With r2SCAN meta-GGA, we obtain for FeIrRh₃ [Cm] (remark: not the ground state) a mass per unit volume of 13.57 g cm⁻³, an avg. NN distance r_NN of 2.652 Å, a cell length a of 8.450 Å, a b-axis lattice constant of 3.811 Å, a c of 5.976 Å and a lattice angle β of the conventional cell of 134.9 °. Calculations on CaSn2S3 [I4/mmm] with PET-OMAD-S (machine-learned potential) yield an E_form of -1.04 eV/atom. Calculations on Cd₂PbSe₂S₂ [Fmm2] with r2SCAN meta-GGA yield a hole effective mass (harmonic mean over directions) of 0.447 m₀. With evGW0@r2SCAN, we obtain for YSc₂InN₄ [I4/mmm] (uniaxial [110] strain of +1%) a calculated direct band gap of 1.741 eV. Calculations on ScAsSSe3 [P1] with evGW0@r2SCAN yield a calculated E_gap of 1.58 eV. Calculations on InAlCl₆ [C2] ((001) biaxial strain, ε = -0.5%) with r2SCAN+D3(BJ) yield a V/N of 24.3 Å3/atom. Calculations on K2CdSnBi2 [P3m1] with PBEsol+D3(BJ) yield a lowest optical phonon frequency at Γ (imaginary shown as negative) of 22.12 1/cm. With mBEEF, we obtain for Cs₂Sr₂PBi [P4mm] ((100) biaxial strain, ε = +1.5%) a calculated direct band gap of 1.385 eV.